{"formula": "added Zn atom in a-SiCN:H (H content 39 at.%)", "case": "lowest-energy site per supercell, averaged over supercells", "xc": "r²SCAN+rVV10 on r²SCAN geometries", "remark": "not checked against measurements; the glass is a bond-switching model", "transition level above valence band (+2/0) [eV]": 0.76}
{"formula": "β-gallium sesquioxide", "sg": "#12", "case": "oxygen divacancy (Va_O–Va_O), on O bonded to 3 Ga at 1.91 Å on average and O bonded to 3 Ga at 1.87 Å on average, magnetization 1 μB per cell at charge +3 and 0 μB per cell at charge +2, not the lowest-energy form at charge +3", "xc": "HISS", "remark": "one charge is never the lowest (negative U); the pair isn't bound at some charges; this method missed its lab check", "transition level above valence band (+3/+2) [eV]": 1.45, "transition level below conduction band (+3/+2) [eV]": 3.94}
{"formula": "Ni adatom on freestanding monolayer 1T-SnS2", "xc": "HSE06 hybrid DFT", "remark": "the defect holds the carrier little better than the perfect sheet does; a charge is only barely stable; such values missed their lab check", "transition level above valence band (+2/+1) [eV]": 0.20, "transition level below conduction band (+2/+1) [eV]": 2.33, "transition level relative to the vacuum level (+2/+1) [eV]": -7.24}
{"formula": "titanium interstitial embedded in the layer of an unsupported 2H-WSe2 monolayer", "xc": "r²SCAN+rVV10", "remark": "the same atoms are lower as another defect; such values missed their lab check", "transition level above valence band (+1/0) [eV]": 0.05, "transition level below conduction band (+1/0) [eV]": 1.65, "transition level relative to the vacuum level (+1/0) [eV]": -5.29, "transition level above valence band (0/-1) [eV]": 1.68, "transition level below conduction band (0/-1) [eV]": 0.02, "transition level relative to the vacuum level (0/-1) [eV]": -3.67}
{"formula": "Si_Mo defect in a free-standing 2H-MoTe2 monolayer", "xc": "dielectric-dependent range-separated hybrid r²SCAN", "remark": "such values missed their lab check", "transition level above valence band (0/-1) [eV]": 0.97, "transition level below conduction band (0/-1) [eV]": 0.93, "transition level relative to the vacuum level (0/-1) [eV]": -4.43}
{"formula": "zincblende boron nitride", "case": "aluminum interstitial defect (Al_i)", "xc": "HSE06 hybrid DFT", "remark": "a lower state may be missing; the guest may have taken a host atom's site; the host's gap may be too narrow; this method missed its lab check", "transition level above valence band (+3/+1) [eV]": 1.97, "transition level below conduction band (+3/+1) [eV]": 3.82, "transition level above valence band (+1/0) [eV]": 3.56, "transition level below conduction band (+1/0) [eV]": 2.23}
{"formula": "baddeleyite (zirconium(IV) oxide)", "case": "silicon replacing oxygen (Si_O), substitutional on Wyckoff letter e (multiplicity 4), CN(Zr) = 3, CN(O) = 1, overall mean neighbour distance 2.21 Å", "xc": "G0W0 from r²SCAN + r²SCAN relaxation energies", "remark": "the host's gap may be too narrow; the carriers probably lie mostly on the host's atoms; not converged with the cell's size; not checked against measurements", "transition level above valence band (0/-2) [eV]": 4.65}
{"formula": "rhombohedral IGZO", "sg": "#160", "case": "gold interstitial defect (Au_i)", "xc": "r²SCAN with HSE06 band edges", "remark": "a lower state may be missing; the guest may have taken a host atom's site; spin-orbit coupling matters here, and is left out; less sure for a partly filled d or f shell; an unsure finite-size correction; the host's gap may be too narrow", "transition level above valence band (+3/+1) [eV]": 0.90, "transition level below conduction band (+3/+1) [eV]": 2.13}
{"formula": "an extra Al atom in hydrogenated amorphous silicon carbide (SiC:H) with 42% H", "case": "mean over cells' lowest sites", "xc": "DD-PBE0 on r²SCAN geometries", "remark": "not checked against measurements; the glass is a bond-switching model; a charge between them is left out, as it didn't stay on the guest", "transition level above valence band (+3/+1) [eV]": 0.28}
{"formula": "4H-carborundum", "case": "hydrogen replacing carbon (H_C), Wyckoff 2a site, 4-fold coordinated by Si, mean neighbour distance 1.89 Å", "xc": "G0W0 from r²SCAN + r²SCAN relaxation energies", "remark": "an unsure finite-size correction; the host's gap may be too narrow; not converged with the cell's size; not checked against measurements", "transition level above valence band (+3/+1) [eV]": 0.92}
{"formula": "monoclinic hafnium zirconate", "sg": "#4", "case": "sodium replacing hafnium (Na_Hf), ordered alloy", "xc": "r²SCAN with HSE06 band edges", "remark": "the host's gap may be too narrow; the carriers probably lie mostly on the host's atoms", "transition level above valence band (0/-1) [eV]": 1.00, "transition level below conduction band (0/-1) [eV]": 4.71, "transition level above valence band (-1/-3) [eV]": 1.39, "transition level below conduction band (-1/-3) [eV]": 4.31}
{"formula": "an adatom of H on free-standing monolayer 2H-WS2", "xc": "rev-vdW-DF2", "remark": "such values missed their lab check", "transition level above valence band (0/-1) [eV]": 1.65, "transition level below conduction band (0/-1) [eV]": 0.21, "transition level relative to the vacuum level (0/-1) [eV]": -4.28}
{"formula": "alpha-diarsenic triselenide", "case": "tin replacing selenium (Sn_Se), site 4e (2 × As, mean bond length 2.41 Å)", "xc": "HSE06 hybrid DFT", "remark": "a charge may not be stable", "transition level above valence band (0/-1) [eV]": 1.68, "transition level below conduction band (0/-1) [eV]": 0.38, "transition level above valence band (-1/-2) [eV]": 1.76, "transition level below conduction band (-1/-2) [eV]": 0.30}
{"formula": "bixbyite In2O3", "sg": "Ia-3", "case": "W on In's site, on the 24d site with 6 O neighbours at a mean 2.19 Å", "xc": "r²SCAN with HSE06 band edges + a polaron self-interaction correction", "remark": "a lower state may be missing; spin-orbit coupling matters here, and is left out; less sure for a partly filled d or f shell; the host's gap may be too narrow", "transition level above valence band (+3/+2) [eV]": 2.01, "transition level below conduction band (+3/+2) [eV]": 0.60}
{"formula": "gallium mononitride", "case": "calcium replacing gallium (Ca_Ga)", "xc": "DD-RSH-CAM", "remark": "a lower state may be missing; this method missed its lab check", "transition level above valence band (+1/0) [eV]": 0.59, "transition level below conduction band (+1/0) [eV]": 3.05, "transition level above valence band (0/-1) [eV]": 0.86, "transition level below conduction band (0/-1) [eV]": 2.77, "experiment": "GaN (P63mc): defect level above the valence band 169 meV, or 0.169 eV (for Ca, acceptor, ion-implanted, approximate), defect level above the valence band 0.5 eV (for Ca, acceptor, -/0 transition, Ga site, photoluminescence)"}
{"formula": "magnesium interstitial in amorphous MgAl2O4", "case": "lowest-energy site per supercell, averaged over supercells", "xc": "r²SCAN+rVV10 on r²SCAN geometries", "remark": "not checked against measurements; a learned potential made the glass; charge or spin leaves the guest in some cells; a charge between them is left out, as it didn't stay on the guest", "transition level above valence band (+2/0) [eV]": 3.53}
{"formula": "monoclinic HfO2", "sg": "P21/c", "case": "F on O's site next to interstitial H, on the O site with 4 Hf neighbours at a mean 2.20 Å, net spin 1 μB at charge -1 and 0 μB at charge -2, in a metastable form at charge -1", "xc": "r2SCAN meta-GGA", "remark": "it has rearranged away from the named sites; one charge is never the lowest (negative U); this method missed its lab check", "transition level above valence band (-1/-2) [eV]": 4.44, "transition level below conduction band (-1/-2) [eV]": 0.15}
{"formula": "3R-moly disulfide", "case": "iron replacing molybdenum (Fe_Mo)", "xc": "HSE06 hybrid DFT", "remark": "less sure for a partly filled d or f shell; a charge may not be stable; this method missed its lab check", "transition level above valence band (-1/-3) [eV]": 1.11, "transition level below conduction band (-1/-3) [eV]": 0.23}
{"formula": "β-trisilicon tetranitride", "case": "vacant nitrogen site (Va_N), charge-state-specific ground-state geometry", "xc": "r2SCAN meta-GGA", "remark": "its two charges lie on unlike sites or axes; not checked against measurements", "transition level above valence band (0/-1) [eV]": 2.46, "pressure coefficient of the transition level's height above the valence band (0/-1) [meV/GPa]": -4, "pressure coefficient of the transition level's depth below the conduction band (0/-1) [meV/GPa]": 19}
{"formula": "FeSi-type RuSi", "sg": "P213", "case": "P on Si's site", "xc": "r²SCAN with HSE06 band edges + a hydrogenic model with r²SCAN's band mass", "remark": "an unsure finite-size correction; spin-orbit coupling matters here, and is left out; a level near a band edge may be too shallow; this method missed its lab check", "transition level above valence band (+1/0) [eV]": 0.73, "transition level below conduction band (+1/0) [eV]": 0.01}
{"formula": "elemental silicon", "case": "defect pair of an oxygen interstitial defect and a nitrogen interstitial defect (O_i–N_i), charge-state-specific ground-state geometry", "xc": "HSE06 hybrid DFT", "transition level above valence band (+1/-1) [eV]": 1.05, "pressure coefficient of the transition level's height above the valence band (+1/-1) [meV/GPa]": -4, "pressure coefficient of the transition level's depth below the conduction band (+1/-1) [meV/GPa]": -13}
{"formula": "Ta on Mo's site beside a vacancy of Se in free-standing monolayer 2H-MoSe2", "xc": "dielectric-dependent range-separated hybrid r²SCAN", "remark": "such values missed their lab check", "transition level above valence band (0/-1) [eV]": 0.85, "transition level below conduction band (0/-1) [eV]": 1.58, "transition level relative to the vacuum level (0/-1) [eV]": -5.13}
{"formula": "α-calcium difluoride", "case": "defect pair of a hydrogen interstitial defect and the fluorine self-interstitial (H_i–F_i), charge-state-specific ground-state geometry", "xc": "HSE06 hybrid DFT", "remark": "not checked against measurements", "transition level above valence band (+1/0) [eV]": 0.73, "pressure coefficient of the transition level's height above the valence band (+1/0) [meV/GPa]": -35, "pressure coefficient of the transition level's depth below the conduction band (+1/0) [meV/GPa]": 111}
{"formula": "orthorhombic germanium(II) selenide", "case": "oxygen replacing selenium (O_Se)", "xc": "DD-RSH-CAM", "remark": "a charge may not be stable", "transition level above valence band (0/-2) [eV]": 1.28, "transition level below conduction band (0/-2) [eV]": 0.02}
{"formula": "N-for-S substitution in a freestanding monolayer of GaS", "xc": "rev-vdW-DF2", "remark": "such values missed their lab check", "transition level above valence band (+1/0) [eV]": -0.06, "transition level below conduction band (+1/0) [eV]": 2.49, "transition level relative to the vacuum level (+1/0) [eV]": -6.50, "transition level above valence band (0/-1) [eV]": 1.08, "transition level below conduction band (0/-1) [eV]": 1.35, "transition level relative to the vacuum level (0/-1) [eV]": -5.37}
{"formula": "α-quartz silicon(IV) oxide", "case": "defect pair of a vacant oxygen site and phosphorus replacing silicon (Va_O–P_Si), M_tot = 1 μ_B at q = +2, M_tot = 0 μ_B at q = +1, metastable state at q = +1", "xc": "DD-r²SCAN", "transition level above valence band (+2/+1) [eV]": 3.66, "transition level below conduction band (+2/+1) [eV]": 6.92}
{"formula": "adatom of O on free-standing monolayer ZrNCl (β)", "xc": "HSE06 hybrid DFT", "remark": "the same atoms are lower as another defect; a charge is only barely stable; such values missed their lab check", "transition level above valence band (0/-2) [eV]": 2.81, "transition level below conduction band (0/-2) [eV]": 0.08, "transition level relative to the vacuum level (0/-2) [eV]": -4.62}
{"formula": "zinc monoxide", "case": "defect pair of a vacant zinc site and nitrogen replacing oxygen (Va_Zn–N_O), charge-state-specific ground-state geometry", "xc": "HSE06 hybrid DFT", "remark": "not checked against measurements", "transition level above valence band (+1/-2) [eV]": 1.88, "pressure coefficient of the transition level's height above the valence band (+1/-2) [meV/GPa]": -22, "pressure coefficient of the transition level's depth below the conduction band (+1/-2) [meV/GPa]": 38}
{"formula": "O on an outer site of S in free-standing monolayer TiS3", "xc": "r²SCAN+rVV10", "remark": "an unsure charge correction; such values missed their lab check", "transition level above valence band (0/-2) [eV]": 1.16, "transition level below conduction band (0/-2) [eV]": -0.64, "transition level relative to the vacuum level (0/-2) [eV]": -4.43}
{"formula": "wurtzite beryllium monoxide", "sg": "#186", "case": "ruthenium interstitial defect (Ru_i)", "xc": "DD-RSH-CAM", "remark": "a lower state may be missing; less sure for a partly filled d or f shell; the host's gap may be too wide; this method missed its lab check", "transition level above valence band (0/-1) [eV]": 7.95, "transition level below conduction band (0/-1) [eV]": 3.72, "transition level above valence band (-1/-2) [eV]": 8.55, "transition level below conduction band (-1/-2) [eV]": 3.12, "transition level above valence band (-2/-4) [eV]": 9.82, "transition level below conduction band (-2/-4) [eV]": 1.85}
{"formula": "orthorhombic GeAsSe", "sg": "#52", "case": "phosphorus replacing selenium (P_Se)", "xc": "DD-RSH-CAM", "remark": "this method missed its lab check", "transition level above valence band (+1/0) [eV]": 0.88, "transition level below conduction band (+1/0) [eV]": 1.60, "transition level above valence band (0/-1) [eV]": 1.20, "transition level below conduction band (0/-1) [eV]": 1.28}
{"formula": "V atom occupying the Zr lattice site in an unsupported 1T-ZrS2 monolayer", "xc": "r²SCAN+rVV10 + SOC", "remark": "such values missed their lab check", "transition level above valence band (0/-1) [eV]": 0.71, "transition level below conduction band (0/-1) [eV]": 0.78, "transition level relative to the vacuum level (0/-1) [eV]": -6.05, "transition level above valence band (-1/-2) [eV]": 1.71, "transition level below conduction band (-1/-2) [eV]": -0.21, "transition level relative to the vacuum level (-1/-2) [eV]": -5.05}